Calculated properties

compound & system & theory & remark & result \\
\hline
reaction MoCp2Cl2* + Si* → MoCp2Cl* + SiCl* on Mo(110) & - & harmonic transition-state theory on r2SCAN+rVV10//rev-vdW-DF2 & the same calculation in rev-vdW-DF2 missed its lab check on barriers; an adsorbate's ring lies on the surface, and has nearly left its metal; the barrier may be too low, as DFT didn't follow the whole path; the barrier may be far too high, as the path may not begin at the reactant's lowest pose & log₁₀(k_−1/s⁻¹), reverse step, per site with θ = 1 for each reacting adsorbate, T = 300 °C -21.9 \\
dissociation of adsorbed CH$_3$CH$_2$CH$_3$ into adsorbed CH$_3$CH$_2$CH$_2$ and H on Ir(100) & - & harmonic transition-state theory on RPBE//rev-vdW-DF2 & - & log₁₀(k_−1/s⁻¹), reverse step, per site with θ = 1 for each reacting adsorbate, T = 300 °C 6.8; log10 of the probability of reaction per surface impingement from the gas at 300 °C -9.5 \\
the reaction hfac* → CF3CCHC(CF3)O* + O* on Al/Cu-terminated θ-CuAl2(101) & hfac: hexafluoroacetylacetonate & harmonic transition-state theory on r2SCAN+rVV10//rev-vdW-DF2 & the same calculation in rev-vdW-DF2 missed its lab check on barriers; further bonds break past the saddle & log₁₀(k_−1/s⁻¹), reverse step, per site with θ = 1 for each reacting adsorbate, T = 300 °C -3.6 \\
dissociation Al(C$_2$H$_5$)$_2$(acac)* → Al(C$_2$H$_5$)$_2$* + acac* on the Al/Ru-terminated RuAl(110) surface & acac: acetylacetonate & harmonic transition-state theory on RPBE//rev-vdW-DF2 & - & log₁₀(k_−1/s⁻¹), reverse step, per site with θ = 1 for each reacting adsorbate, T = 300 °C 10.4; log10 of the probability of reaction per surface impingement from the gas at 300 °C -14.0 \\
detachment of the hexafluoroacetylacetonato ligand from Rh(hfac)(CO)$_2$ to form Rh(CO)$_2$ on Rh(111) (reactant and both products adsorbed) & hfac: hexafluoroacetylacetonate & harmonic transition-state theory on RPBE//rev-vdW-DF2 & a ligand is bound by another atom than usual & log₁₀(k_−1/s⁻¹), reverse step, per site with θ = 1 for each reacting adsorbate, T = 300 °C 6.3 \\
surface reaction N$_2$_ads → 2 N_ads at the Si/Ti-terminated (0001) surface of Ti$_5$Si$_3$ & - & harmonic transition-state theory on rev-vdW-DF2 & this method missed its lab check on barriers; the program warned about an electronic state; an adsorbed atom has sunk below the surface & log₁₀(k_−1/s⁻¹), reverse step, per site with θ = 1 for each reacting adsorbate, T = 300 °C -47.2 \\
reaction Ru(C2H5)(Cp)* → Ru(C2H5)* + (Cp)* on Ru(10-11) & - & harmonic transition-state theory on r2SCAN+rVV10//rev-vdW-DF2 & the same calculation in rev-vdW-DF2 missed its lab check on barriers; the barrier may be too low, as DFT didn't follow the whole path & log₁₀(k_−1/s⁻¹), reverse step, per site with θ = 1 for each reacting adsorbate, T = 300 °C 5.0 \\
the reaction Si2H6* → SiH3SiH2* + H* on Si-terminated CoSi2(111) precovered with 2.7 Me-amd per nm² & 1.49 nm² cell, Me-amd: N,N'-dimethylacetamidinate & harmonic transition-state theory on RPBE//rev-vdW-DF2 & the layer rearranges into a lower form than its reference; the layer rearranges into a higher form than its reference, and a lower one may exist; the layer has a lower arrangement that the search missed & log₁₀(k_−1/s⁻¹), reverse step, per site with θ = 1 for each reacting adsorbate, T = 300 °C 7.1 \\